DFT results

HSEsol run on Ba₂Sb₂Te₅ (space group P2₁2₁2₁) (remark: the crystal is unstable) finished: energy given off on taking up O2 = 4.96 eV per molecule
r2SCAN run on intermetallic BaLa₅Ir₃ (space group Pnma) finished: calculated band gap = 0.00 eV